Ga3AlPAs3 (Pmm2); GGA-PBEsol; lowest Γ-point phonon frequency excluding acoustic modes (imaginary reported as negative): 66.86 1/cm
potassium rhodium selenide KRhSe2 (R3m), (0001)-plane biaxial strain: -1.5%; HSE12; lowest Γ-point phonon frequency excluding acoustic modes (imaginary reported as negative): 99.42 1/cm
TaPtNi2 intermetallic (I4/mmm); MACE-MPA-0 (machine-learned potential); lowest Γ-point phonon frequency excluding acoustic modes (imaginary reported as negative): 103.3 1/cm
AuSn2 (R-3m), +2.25% shear strain between [11-20] and [0001]; PET-OMat-S (machine-learned potential) (remark: doubtful: this method may have relaxed the cell to another structure than the given one); lowest Γ-point phonon frequency excluding acoustic modes (imaginary reported as negative): 89.01 1/cm
Heusler NbCo2Al, (001) biaxial strain, ε∥ = +1.6%, ε⊥ = 0; GGA-PBEsol; lowest Γ-point phonon frequency excluding acoustic modes (imaginary reported as negative): 197.9 1/cm
MnPd2In intermetallic (Fm-3m), pressurized to 5 GPa; PET-OMat-S (machine-learned potential); lowest Γ-point phonon frequency excluding acoustic modes (imaginary reported as negative): 117.3 1/cm
MgSrNF (R3m); PET-MAD-S 1.6 (machine-learned potential); lowest Γ-point phonon frequency excluding acoustic modes (imaginary reported as negative): 142.5 1/cm
Ag2CuAl4 (P4/mmm); GGA-PBEsol; lowest Γ-point phonon frequency excluding acoustic modes (imaginary reported as negative): 66.85 1/cm
tetragonal AGS, uniaxial ε_[001] = +1.5%, ε⊥ = 0; GGA-PBEsol; lowest Γ-point phonon frequency excluding acoustic modes (imaginary reported as negative): 38.17 1/cm
Ag6Ga intermetallic (C2/m); MACE-MPA-0 (machine-learned potential); lowest Γ-point phonon frequency excluding acoustic modes (imaginary reported as negative): 55.93 1/cm
MgTlAsCl6 (P312); r²SCAN; lowest Γ-point phonon frequency excluding acoustic modes (imaginary reported as negative): 41.01 1/cm
CaPd2P4 (I4/mmm); r²SCAN; lowest Γ-point phonon frequency excluding acoustic modes (imaginary reported as negative): 66.18 1/cm